DFT results

1. C14H8Hg2I4S6 (space group P-1), +0.75% biaxial strain in the (001) plane: PBEsol+D3(BJ) calculated smallest direct gap 1.958 eV